Computed values

Compound, Space group, Functional, Result
triclinic Li4As2O7 (lithium pyroarsenate), #2, r2SCAN, mean on site force constant (Li) 78 N/m; mean on site force constant (As) 810 N/m; mean on site force constant (O) 276 N/m
triclinic Hf3CeO8, #1, r2SCAN, mean on site force constant (Ce) 309 N/m; mean on site force constant (Hf) 333 N/m; mean on site force constant (O) 202 N/m
orthorhombic TlTeF5, #62, r2SCAN+rVV10, mean on site force constant (Tl) 35 N/m; mean on site force constant (Te) 476 N/m; mean on site force constant (F) 112 N/m
LaAuOTe, Cmme, r2SCAN, mean on site force constant (La) 156 N/m; mean on site force constant (Au) 79 N/m; mean on site force constant (O) 114 N/m; mean on site force constant (Te) 102 N/m
SrTeS3, Pna21, r2SCAN+rVV10, mean on site force constant (Sr) 59 N/m; mean on site force constant (Te) 206 N/m; mean on site force constant (S) 94 N/m
MgGeN2, Cm, r2SCAN, mean on site force constant (Mg) 199 N/m; mean on site force constant (Ge) 417 N/m; mean on site force constant (N) 297 N/m
Cu2As2O7, C2/c, r2SCAN, mean on site force constant (Cu) 200 N/m; mean on site force constant (As) 743 N/m; mean on site force constant (O) 274 N/m
orthorhombic Bi2O5Te, #39, r2SCAN+rVV10, mean on site force constant (Bi) 202 N/m; mean on site force constant (Te) 496 N/m; mean on site force constant (O) 171 N/m
tetragonal In2BiTe4, #126, r2SCAN+rVV10, mean on site force constant (Bi) 71 N/m; mean on site force constant (In) 111 N/m; mean on site force constant (Te) 86 N/m
rhombohedral AuOF, #148, r2SCAN, mean on site force constant (Au) 510 N/m; mean on site force constant (O) 291 N/m; mean on site force constant (F) 137 N/m
orthorhombic GaMgF5, #20, r2SCAN, mean on site force constant (Mg) 182 N/m; mean on site force constant (Ga) 373 N/m; mean on site force constant (F) 146 N/m
hexagonal Rh3CaB2, #191, r2SCAN, mean on site force constant (Ca) 79 N/m; mean on site force constant (Rh) 217 N/m; mean on site force constant (B) 151 N/m
SrHf4(PO4)6, R-3, r2SCAN, mean on site force constant (Sr) 82 N/m; mean on site force constant (Hf) 424 N/m; mean on site force constant (P) 1031 N/m; mean on site force constant (O) 359 N/m
Co2MnAl, Fm-3m, r2SCAN, mean on site force constant (Co) 185 N/m; mean on site force constant (Mn) 207 N/m; mean on site force constant (Al) 178 N/m
monoclinic Cr3Mn3O8, #12, r2SCAN+U, mean on site force constant (Mn) 218 N/m; mean on site force constant (Cr) 356 N/m; mean on site force constant (O) 218 N/m
monoclinic ScCsGeS3, #11, r2SCAN+rVV10, mean on site force constant (Cs) 34 N/m; mean on site force constant (Sc) 137 N/m; mean on site force constant (Ge) 122 N/m; mean on site force constant (S) 107 N/m
fluorite-type Sn2Pt, #225, r2SCAN, mean on site force constant (Pt) 100 N/m; mean on site force constant (Sn) 115 N/m
tetragonal ordered ZnTe0.5S0.5, #115, r2SCAN, mean on site force constant (Zn) 92 N/m; mean on site force constant (Te) 144 N/m; mean on site force constant (S) 122 N/m
monoclinic C7H2NBr2Cl, #11, r2SCAN+rVV10, mean on site force constant (C) 731 N/m; mean on site force constant (H) 230 N/m; mean on site force constant (N) 639 N/m; mean on site force constant (Br) 143 N/m; mean on site force constant (Cl) 163 N/m
tetragonal CdAs2 (cadmium diarsenide), #92, r2SCAN+rVV10, mean on site force constant (Cd) 88 N/m; mean on site force constant (As) 159 N/m
K2TcF6, P-3m1, r2SCAN, mean on site force constant (K) 32 N/m; mean on site force constant (Tc) 678 N/m; mean on site force constant (F) 130 N/m
monoclinic WO8P2, #12, r2SCAN+rVV10, mean on site force constant (W) 840 N/m; mean on site force constant (P) 996 N/m; mean on site force constant (O) 388 N/m
Ba6Fe8S15, I4/m, r2SCAN, mean on site force constant (Ba) 57 N/m; mean on site force constant (Fe) 144 N/m; mean on site force constant (S) 108 N/m
hexagonal AlSe (aluminum monoselenide), #194, r2SCAN+rVV10, mean on site force constant (Al) 154 N/m; mean on site force constant (Se) 134 N/m
tetragonal CrSrF4, #140, r2SCAN+U, mean on site force constant (Sr) 139 N/m; mean on site force constant (Cr) 251 N/m; mean on site force constant (F) 100 N/m
trigonal NiPbIO6, #149, r2SCAN, mean on site force constant (Pb) 70 N/m; mean on site force constant (Ni) 380 N/m; mean on site force constant (I) 755 N/m; mean on site force constant (O) 210 N/m
monoclinic TaSr2Na3O6, #12, r2SCAN, mean on site force constant (Na) 56 N/m; mean on site force constant (Sr) 156 N/m; mean on site force constant (Ta) 460 N/m; mean on site force constant (O) 162 N/m
BaSrTe4, P4/nbm, r2SCAN+rVV10, mean on site force constant (Ba) 63 N/m; mean on site force constant (Sr) 59 N/m; mean on site force constant (Te) 76 N/m
Sr6Te3Se2S, C2/m, r2SCAN+rVV10, mean on site force constant (Sr) 71 N/m; mean on site force constant (Te) 77 N/m; mean on site force constant (Se) 69 N/m; mean on site force constant (S) 60 N/m
TiP2Se6, R3, r2SCAN+rVV10, mean on site force constant (Ti) 167 N/m; mean on site force constant (P) 293 N/m; mean on site force constant (Se) 121 N/m
rhombohedral NH4MnAs3S6, #146, r2SCAN, mean on site force constant (N) 1016 N/m; mean on site force constant (H) 255 N/m; mean on site force constant (Mn) 70 N/m; mean on site force constant (As) 185 N/m; mean on site force constant (S) 117 N/m
monoclinic TiMnLa2S6, #14, r2SCAN, mean on site force constant (La) 106 N/m; mean on site force constant (Mn) 72 N/m; mean on site force constant (Ti) 120 N/m; mean on site force constant (S) 102 N/m